ScCr(BO3)2 (R-3) was studied in r²SCAN+U, where its shortest B–O bond length equals 1.38 Å, its shortest Cr–O bond length equals 2.00 Å and its shortest Sc–O bond length equals 2.13 Å.
Within r²SCAN+rVV10, Sn3Se4 (C2/m, no. 12) is found to have a shortest Sn–Se bond length of 2.76 Å.
Within r²SCAN+rVV10, CdAlSbTe (R3m, no. 160) is found to have a shortest Al–Te bond length of 2.65 Å, a shortest Al–Sb bond length of 2.69 Å and a shortest Cd–Sb bond length of 2.77 Å.
Within r²SCAN, cobalt arsenide sulfide (P2_13, no. 198) is found to have a shortest As–S bond length of 2.29 Å and a shortest Co–S bond length of 2.29 Å.